crystal; symmetry; case; theory; remark; minimum eigenvalue of the elastic dipole tensor P(q = +1), electron chemical potential at the VBM (positive for a defect that expands the host) [eV]; elastic dipole tensor, middle principal component, q = +1, E_F at VBM, positive if the defect expands the lattice [eV]; largest principal value of the elastic dipole tensor in charge state +1 with the Fermi level at the VBM (positive for lattice expansion) [eV]
monoclinic HfO2; P21/c; point defect O_i, most stable geometry for each charge state; DFT-HSE06; "the supercell may bias an open shell's anisotropy; not checked against measurements"; 0.8; 11.3; 13.4